First-principles data

When the mean line of the regular Al atoms inside the electrode in a stack of Ti3AlC(001)/monoclinic HfO2(001)/Ti3AlC(001) is calculated with PBEsol on r²SCAN geometries (remark: one small model of the interface; the frozen core made Al's shifts 12% off in test molecules), the σ of the initial-state Al 2p core-level shifts over atoms is 0.10 eV.

When the mean line of the regular Al atoms inside the AlAs in a stack of coherently strained AlAs on GaAs(001) is calculated with PBEsol on HSE06 geometries (remark: one small model of the interface; the frozen core made Al's shifts 12% off in test molecules), the σ of the initial-state Al 2p core-level shifts over atoms is 0.00 eV.

When the mean line of the regular Al atoms 3 to 5.5 Å from the metal in the amorphous Al2O3 in a stack of amorphous Al2O3 between TaN(001) electrodes with 4.8 more O per nm² is calculated with PBEsol on r²SCAN geometries (remark: one small model of the interface; the stack has a lower, rebuilt form; the frozen core made Al's shifts 12% off in test molecules), the σ of the initial-state Al 2p core-level shifts over atoms is 0.35 eV.

We ran PBEsol on HSE06 geometries on the mean line of the regular Al atoms inside the amorphous Al2O3 in a stack of amorphous HfO2 on amorphous Al2O3 (remark: one small model of the interface; the frozen core made Al's shifts 12% off in test molecules) and found that its σ of the initial-state Al 2p core-level shifts over atoms is 0.25 eV.

When the mean line of the regular Al atoms inside the Al0.25Ga0.75N in a stack of coherently strained Al0.25Ga0.75N on GaN(0001) is calculated with PBEsol on HSE06 geometries (remark: one small model of the interface; the alloy is an ordered stand-in; the frozen core made Al's shifts 12% off in test molecules), the σ of the initial-state Al 2p core-level shifts over atoms is 0.02 eV.

When the mean line of the regular Al atoms inside the amorphous Al2O3 in a stack of amorphous InGa3Zn2O8 with an amorphous Al2O3 overlayer is calculated with PBEsol on HSE06 geometries (remark: one small model of the interface; the frozen core made Al's shifts 12% off in test molecules), the σ of the initial-state Al 2p core-level shifts over atoms is 0.30 eV.

When the mean line of the regular Al atoms 3 to 5.5 Å from the metal in the amorphous Al2O3 in a stack of W(110)/a-Al2O3/W(110) (+6.2 O/nm²) is calculated with PBEsol on r²SCAN geometries (remark: one small model of the interface; the stack has a lower, rebuilt form; the frozen core made Al's shifts 12% off in test molecules), the σ of the initial-state Al 2p core-level shifts over atoms is 0.29 eV.